## TlPbSeI [R3m]
r²SCAN+rVV10 results
electron effective mass: 0.43 m_e